Computed values

| crystal | space group | system | method | remark | isotropic hyperfine interaction with the ²⁹Si nucleus [MHz] | silicon-29 dipolar hyperfine coupling constant (A∥ − A_iso)/2 [MHz] |
|---|---|---|---|---|---|---|
| diamond cubic Si | Fd-3m | W on Si's site, charge -1, spin 1/2, about D2d symmetry, nucleus: Si with 4 Si at 2.35 to 2.36 Å, 4.52 Å from the atom with the most spin, mean of 8 alike | PBEsol on HSE06 geometries | the isotropic part lacks core polarization | 1.43 | -0.24 |
| zirconium orthosilicate | I41/amd | H-P pair (H(i)–P(Si)), charge -1, spin 1/2, about C1 symmetry, nucleus: Si with 4 O at 1.62 to 1.63 Å, 3.01 Å from the atom with the most spin | r²SCAN on HSE06 geometries | this charge is never the stable one; the isotropic part lacks core polarization | -0.88 | -0.32 |
| 4H-silicon carbide | - | Ag replacing Si, 4H polytype, charge -1, spin 1, on the hexagonal site of Si, about C3v symmetry, nucleus: Si with 4 C at 1.84 to 1.90 Å, 1.84 Å from the atom with the most spin, mean of 6 alike | DD-PBE0 on HSE06 geometries | the isotropic part lacks core polarization | 6.91 | -0.35 |
| zinc blende SiGe | - | Ni replacing Si, an ordered alloy, charge -2, spin 1, about C3v symmetry, nucleus: Si with 4 Ge at 2.40 Å, 7.84 Å from the atom with the most spin, mean of 6 alike | PBEsol on HSE06 geometries | not a gapped ground state in this method; the isotropic part lacks core polarization | -4.08 | -0.93 |
| β-Si3N4 | P63/m | Ag on Si's site, charge -2, spin 1/2, about Cs symmetry, nucleus: Si with 4 N at 1.65 to 1.76 Å, 3.14 Å from the atom with the most spin, mean of 2 alike | r²SCAN on HSE06 geometries | the isotropic part lacks core polarization | 3.12 | -0.84 |
| Si2N2O | Cmc21 | Al on Si's site next to F on O's site, charge -1, spin 1/2, about C1 symmetry, nucleus: Si with 3 N at 1.75 to 1.78 Å and 1 F at 1.93 Å, with the most spin | DD-PBE0 on HSE06 geometries | this charge is never the stable one; the isotropic part lacks core polarization | -683 | -41.7 |
| hafnium orthosilicate | I41/amd | Si-F pair (Si(Hf)–F(O)), charge +2, spin 1/2, about C1 symmetry, nucleus: Si with 5 O at 1.69 to 1.93 Å and 1 Si at 2.52 Å, part of the defect, 3.15 Å from the atom with the most spin | DD-PBE0 on HSE06 geometries | the isotropic part lacks core polarization | 0.92 | -0.39 |
| α-quartz silicon dioxide | - | K interstitial defect, charge 0, spin 1/2, about C1 symmetry, nucleus: Si with 4 O at 1.68 to 1.75 Å, with the most spin | HSE06 | this charge is never the stable one; the isotropic part lacks core polarization | -1167 | -43.5 |